W3O8 [Cmmm]
functional: r2SCAN+U
partial DOS of W 5d states at EF per eV and W atom: 0.20
partial DOS of O 2p states at EF per eV and O atom: 0.021